Calculated properties

[r²SCAN] Ag₂S₃SeSiSr [#1]: bulk modulus K = 48 GPa
[SG4] LiOPSr₂ [#123]: bulk modulus K = 60 GPa
[GGA-PBEsol] NbNiB4 [Cmmm]: bulk modulus K = 277 GPa
[HSE] C₃HfNbTa [#164]: bulk modulus K = 309 GPa
[GGA-PBEsol] IrRh [#187]: bulk modulus K = 342 GPa
[PET-OMAD-S (machine-learned potential)] Ti3TaNb2W3Al3 [Cmm2]: bulk modulus K = 159 GPa
[PET-OMat-S (machine-learned potential)] AcNaSeTe [#160]: bulk modulus K = 26 GPa
[r²SCAN] Ag₂BaHfS₃Se [#1]: bulk modulus K = 36 GPa